DFT results

crystal	functional	remark	result
the gas-phase silylation AlH(CH3)2 + SiH4 → Al(SiH3)(CH3)2 + H2	r²SCAN-D4//ωB97X-D3(BJ)	not checked against measurements	298 K activation enthalpy for the singlet channel measured from the separated-reactant asymptote 74.2 kJ mol⁻¹
gas-phase reaction P(OiPr)3 → PH(OiPr)2 + Me2CO	ωB97M-V//PBE0-D3(BJ)	not checked against measurements	ΔH^‡(298 K), single step 254.4 kJ mol⁻¹; Gibbs free energy of activation at 298 K and 1 bar (one step) 257 kJ mol⁻¹; Gibbs free energy of activation at 500 K and 1 bar (one step) 258 kJ mol⁻¹; Gibbs free energy of activation at 700 K and 1 bar (one step) 258 kJ mol⁻¹
reaction HfF4(g) + SiH2Cl2(g) → Hf(SiHCl2)F3(g) + HF(g)	CCSD(T)//ωB97X-D3(BJ)	not checked against measurements; the saddle lies below the separated products; its basis overbinds saddles with such heavy atoms, so the barrier is probably too low	298 K activation enthalpy for the singlet channel measured from the separated-reactant asymptote 201.9 kJ mol⁻¹
MoO2F2 + BCl3 → MoO(BCl2O)ClF2 (addition, gas phase)	PW6B95-D3(BJ)//ωB97X-D3(BJ)	not checked against measurements; a lower saddle may exist	298 K activation enthalpy for the singlet channel measured from the separated-reactant asymptote 12.7 kJ mol⁻¹